DFT results

rutile-type silicon dioxide, at 4 GPa by BKS (force field) → relative enthalpy ΔH vs. the P41212 polymorph -226.9 meV/atom